Crystal & System & Functional & Remark & Result \\
\hline
Si(111) surface, reconstructed (2×2) with adatoms and rest atoms and initially bare, after adsorbing 3.9 HF per square nanometre & reaction HF(g) → HF(surface, split or whole), surface area of 1.53 nm² per cell & HSE06//r²SCAN+rVV10 & r2SCAN+rVV10 missed its lab check on metals; a rebuilt layer, which a real surface needn't reach & average reaction energy from zero to this coverage -2.76 eV; avg. reaction energy, initial coverage 2.0 nm⁻², final coverage as stated -2.33 eV \\
reconstruction of the clean β-phase Si₃N₄ (0001) face, decorated with 9.3 hydrogen adatoms per nm² & reaction 1/2 H2(g) → H(surface), surface area of 1.50 nm² per cell & RPBE//r²SCAN+rVV10 & not checked against measurements; a rebuilt layer, which a real surface needn't reach; its edge-sharing tetrahedra may be unusually reactive & average reaction energy from zero to this coverage -1.03 eV; avg. reaction energy, initial coverage 5.3 nm⁻², final coverage as stated -0.91 eV \\
α-quartz SiO₂(0001), F coverage 9.7 nm⁻², following replacement of 0.7 O nm⁻² with 2 F per replaced O & reaction O(surface) + F2(g) → 2 F(surface) + 1/2 O2(g), surface area of 1.44 nm² per cell & RPBE//r²SCAN+rVV10 & not checked against measurements & average reaction energy from zero to this coverage -3.62 eV \\
Ge(100)-(2×1), with one H on each dimer atom, after replacing 1.6 H per nm² by Cl & reaction H(surface) + 1/2 Cl2(g) → Cl(surface) + 1/2 H2(g), 1.28 nm² cell & rev-vdW-DF2//r²SCAN+rVV10 & r2SCAN+rVV10 missed its lab check on metals & average reaction energy from zero to this coverage -1.60 eV \\
N/InP(110) with 2.7 N atoms nm⁻² adsorbed on the originally clean surface & reaction 1/2 N2(g) → N(surface), surface area of 1.47 nm² per cell & HSE06//r²SCAN+rVV10 & r2SCAN+rVV10 missed its lab check on metals; a rebuilt layer, which a real surface needn't reach & average reaction energy from zero to this coverage 0.29 eV; avg. reaction energy, initial coverage 1.4 nm⁻², final coverage as stated -0.26 eV \\
Cl-for-H exchanged 4H-SiC(000-1) (12.2 per nm²) starting from one H on every top C & reaction H(surface) + HCl(g) → Cl(surface) + H2(g), surface area of 0.98 nm² per cell & HSE06//r²SCAN+rVV10 & r2SCAN+rVV10 missed its lab check on metals; a rebuilt layer, which a real surface needn't reach; on the hexagonally stacked one of this polytype's two terraces & average reaction energy from zero to this coverage 1.03 eV; avg. reaction energy, initial coverage 9.2 nm⁻², final coverage as stated 0.39 eV \\
Rh(111) + 1.3 I/nm² (adsorbed on the bare surface) & reaction HI(g) → I(surface) + 1/2 H2(g), surface area of 0.75 nm² per cell & r²SCAN+rVV10 & this method missed its lab check; its electronic state is in doubt; r2SCAN+rVV10's magnetism here may be an artefact & average reaction energy from zero to this coverage -2.47 eV \\
initially bare Ir(100), after adsorbing 20.4 O per nm² & reaction H2O(g) → O(surface) + H2(g), 1.18 nm² cell & rev-vdW-DF2//r²SCAN+rVV10 & r2SCAN+rVV10 missed its lab check; a rebuilt layer, which a real surface needn't reach; r2SCAN+rVV10's magnetism here may be an artefact; this coverage is unstable against its neighbours, or a lower structure was missed & average reaction energy from zero to this coverage 1.09 eV \\
(0001) face of hexagonal La₂O₃, initially bare, after each of 0.8 O per nm² is replaced by 2 F & reaction O(surface) + 2 HF(g) → 2 F(surface) + H2O(g), surface area of 1.20 nm² per cell & RPBE//r²SCAN+rVV10 & not checked against measurements & average reaction energy from zero to this coverage -1.89 eV \\
HF-covered rutile GeO₂(110) (0.9 HF/nm², initially bare) & reaction HF(g) → HF(surface, split or whole), surface area of 1.07 nm² per cell & RPA@PBEsol//r²SCAN+rVV10 & not checked against measurements; sensitive to the slab's thickness & average reaction energy from zero to this coverage -1.72 eV \\
Ru(0001) + 5.3 I/nm² (adsorbed on the bare surface) & reaction 1/2 I2(g) → I(surface), surface area of 0.76 nm² per cell & rev-vdW-DF2//r²SCAN+rVV10 & r2SCAN+rVV10 missed its lab check & average reaction energy from zero to this coverage -2.51 eV; avg. reaction energy, initial coverage 4.0 nm⁻², final coverage as stated -2.54 eV \\
rearranged form of fluorinated α-Al2O3(1-102), with terminal F and bridging F, after replacing 3.3 O per nm² by 2 F each & reaction O(surface) + 2 HF(g) → 2 F(surface) + H2O(g), surface area of 1.22 nm² per cell & rev-vdW-DF2//r²SCAN+rVV10 & not checked against measurements; a rebuilt layer, which a real surface needn't reach & average reaction energy from zero to this coverage -1.53 eV; avg. reaction energy, initial coverage 2.5 nm⁻², final coverage as stated -1.20 eV \\
initially adsorbate-free bixbyite Y₂O₃(111) with 6.2 O per nm² swapped for S & reaction O(surface) + H2S(g) → S(surface) + H2O(g), surface area of 1.94 nm² per cell & r²SCAN+rVV10 & not checked against measurements; a rebuilt layer, which a real surface needn't reach & average reaction energy from zero to this coverage 0.08 eV; avg. reaction energy, initial coverage 4.6 nm⁻², final coverage as stated 0.23 eV \\
Ag(100) + 6.0 F/nm² (adsorbed on the bare surface) & reaction 1/2 F2(g) → F(surface), surface area of 1.33 nm² per cell & rev-vdW-DF2//r²SCAN+rVV10 & r2SCAN+rVV10 missed its lab check & average reaction energy from zero to this coverage -2.60 eV; avg. reaction energy, initial coverage 3.0 nm⁻², final coverage as stated -2.54 eV \\
H/GaAs(110) with 1.5 H atoms nm⁻² adsorbed on the originally clean surface & reaction 1/2 H2(g) → H(surface), surface area of 1.35 nm² per cell & RPBE//r²SCAN+rVV10 & r2SCAN+rVV10 missed its lab check on metals & average reaction energy from zero to this coverage 0.09 eV \\
MgO(100) slab with 8.5 HBr per nm² adsorbed on its originally bare surface & reaction HBr(g) → HBr(surface, split or whole), surface area of 1.41 nm² per cell & HSE06//r²SCAN+rVV10 & not checked against measurements; a rebuilt layer, which a real surface needn't reach & avg. reaction energy, initial coverage 5.7 nm⁻², final coverage as stated -1.30 eV \\